Simulation summary

r2SCAN+D3(BJ) gives geikielite (MgTiO3) (uniaxially strained by -3.6% along [1-100], zero transverse strain) a mean electronic dielectric constant ε∞ of 4.378 and a static refractive index n(0) averaged over directions of 2.092. As measured, unstrained MgTiO3 (geikielite (hexagonal), R-3) has a refractive index of 2.19 (mean index).
optB88-vdW predicts that NbTiS3Te [P3m1] (remark: doubtful: it includes the strain energy of another functional's geometry) has a formation energy per atom of -1.19 eV atom⁻¹.
HSE06 predicts that ZrNi4Cu [F-43m] (remark: doubtful: it includes the strain energy of another functional's geometry) has a formation energy per atom of -0.28 eV atom⁻¹.
optB86b-vdW gives V2Ni [Fmmm] a formation energy per atom of -0.15 eV atom⁻¹.
LDA gives Ni3ZnC [Pm-3m] (+1.6% biaxial strain in the (001) plane) a density of states within about 0.2 eV of the Fermi energy of 0.932 states/eV per atom, an E(ε) − E(0) of 7.443 meV atom⁻¹ and a mean biaxial stress (tension positive) of 7.191 GPa.
HSE06 gives V3Ta2NbC6 [P4mm, tetragonal] a density of states within about 0.4 eV of the Fermi energy of 0.333 states/eV per atom.
PBEsol+DMFT gives CaCo2Ge2 [I4/mmm, tetragonal] a calculated band gap of 0.00 eV.
r2SCAN gives TaWMo2As4 [Amm2, orthorhombic] a λep of 0.253 and an electron mean free path λ (300 K) of 8.711 nm.